Calculated properties

Crystal; Space group; Case; Functional; Atomic volume [Å3/atom]
PbCdSn4S6; P2/m; at 6 GPa; r2SCAN; 22.3
TiV3In2Si2; P3m1; -; r2SCAN; 17.3
ordered BiSbS0.5Te2.5; R3m; -; r2SCAN+D3(BJ); 32.1
LaYH2I4; C2/m; -; rVV10; 28.5